We ran HSE06 on Ti₂Ta₅Mo [I4/mmm, no. 139] and found that its electronic DOS in a window of about ±0.2 eV centered on the Fermi energy is 1.182 states/eV per atom.